Calculated properties

When the initial uptake of RuO4 after the inhibitor methanesulfonic acid (100 Pa; a layer with a one-molecule gap in each cell wherever it stays, which leaves SiOCH with none) on pristine Cu(111) against a methylated amorphous SiO₂ model of SiOCH bearing 2.8 Si-CH₃ and 1.4 OH groups per nm² (10 Pa precursor partial pressure) is calculated with transition-state theory on optB88-vdW//r²SCAN+rVV10 (no better than guessing on published processes) (remark: r2SCAN+rVV10 missed its lab check on sticking probabilities; first steps on ideal surfaces, not a film's selectivity; one patch of a glass that a learned potential made; the slab may have a lower form; this approach missed its lab check on selectivity; uptake on Cu(111) is rough; uptake on SiOCH may be too low), the log10 of the uptake rate on Cu(111) over that on SiOCH (150 °C) is 12.0.